{"formula": "Mn6Fe3Co2Ge", "sg": "Cmmm, No. 65", "xc": "PBEsol", "mean Fe–neighbor distance (8 nearest neighbors) [Å]": 2.444}
{"formula": "VCr3Fe5", "sg": "Imm2, No. 44", "xc": "r²SCAN", "remark": "doubtful", "mean Fe–neighbor distance (8 nearest neighbors) [Å]": 2.495}